{"compound": "pyrite-type PdSe2", "method": "GGA-PBE", "DOS near EF (about ±0.4 eV) [states/eV per atom]": 0.567}
{"compound": "Au1 Fe1 O1 Te1", "space_group": "Cmme, no. 67", "system": "-1.5% biaxial strain in the (001) plane", "method": "GGA-PBE", "remark": "doubtful: the average over energy may be far from the value at the Fermi level itself, and can even change the other way", "DOS near EF (about ±0.4 eV) [states/eV per atom]": 0.723}
{"compound": "Al4 C5 Hf1 Zr1", "space_group": "R3m, no. 160", "system": "+0.75% uniaxial strain along [11-20]", "method": "GGA-PBE", "DOS near EF (about ±0.4 eV) [states/eV per atom]": 0.156, "E_strained − E_unstrained [meV per atom]": 0.668, "uniaxial stress σ (positive in tension) [GPa]": 2.447}
{"compound": "Ta2Nb2V2C5N", "space_group": "Pm", "system": "+2% biaxial strain in the (001) plane, other dimensions held", "method": "GGA-PBEsol", "DOS near EF (about ±0.4 eV) [states/eV per atom]": 0.482, "E_strained − E_unstrained [meV per atom]": 15.98, "mean biaxial stress (tension positive) [GPa]": 11.45}
{"compound": "Mo2 Re1 S8 W1", "space_group": "P-6m2, no. 187", "system": "+3% uniaxial strain along [11-20], other dimensions held", "method": "PBE+D3(BJ)", "DOS near EF (about ±0.4 eV) [states/eV per atom]": 0.271, "E_strained − E_unstrained [meV per atom]": 7.620, "uniaxial stress σ (positive in tension) [GPa]": 4.594}
{"compound": "Ba2Au3Sb3O8", "space_group": "R32", "method": "PW91", "DOS near EF (about ±0.4 eV) [states/eV per atom]": 0.374}
{"compound": "C8 Ta4 W3 Zr1", "space_group": "R3m, no. 160", "system": "-0.8% biaxial strain in the (0001) plane", "method": "GGA-PBEsol", "DOS near EF (about ±0.4 eV) [states/eV per atom]": 0.375, "mean biaxial stress (tension positive) [GPa]": -4.352}
{"compound": "N3 Nb2 Ta1", "space_group": "C2/m, no. 12", "method": "revPBE", "DOS near EF (about ±0.4 eV) [states/eV per atom]": 0.418}
{"compound": "TaWSe4", "space_group": "P-3m1", "system": "+1% biaxial strain in the (0001) plane", "method": "r²SCAN+rVV10", "DOS near EF (about ±0.4 eV) [states/eV per atom]": 0.341}
{"compound": "N3 Nb1 Ta1 V1", "space_group": "P3m1, no. 156", "method": "GGA-PBEsol", "DOS near EF (about ±0.4 eV) [states/eV per atom]": 0.151}
{"compound": "Nb1 O4 Zr1", "space_group": "C2/m, no. 12", "method": "DFT-LDA", "DOS near EF (about ±0.4 eV) [states/eV per atom]": 0.141}
{"compound": "Se5 Te3 W4", "space_group": "P3m1, no. 156", "system": "on the lattice of Pt4Se5Te3", "method": "DFT-LDA", "DOS near EF (about ±0.4 eV) [states/eV per atom]": 1.034}
{"compound": "Mo1 Re1 S8 W2", "space_group": "P3m1, no. 156", "method": "rev-vdW-DF2", "DOS near EF (about ±0.4 eV) [states/eV per atom]": 0.250}
{"compound": "Sn4PtSe10", "space_group": "P-3m1", "system": "+2% uniaxial strain along [11-20]", "method": "vdW-DF-cx", "DOS near EF (about ±0.4 eV) [states/eV per atom]": 0.114}
{"compound": "N2 Ta1 Zr1", "space_group": "P-6, no. 174", "method": "GGA-PBE", "remark": "doubtful", "DOS near EF (about ±0.4 eV) [states/eV per atom]": 0.405}
{"compound": "Cr7 Mo1 N8", "space_group": "Cm, no. 8", "system": "-0.75% biaxial strain in the (001) plane", "method": "GGA-PBE", "remark": "doubtful: the cells may differ in a second way, such as a distortion that only some of them made, so their differences needn't come from the stated change", "DOS near EF (about ±0.4 eV) [states/eV per atom]": 0.618, "E_strained − E_unstrained [meV per atom]": 0.727, "mean biaxial stress (tension positive) [GPa]": -3.804}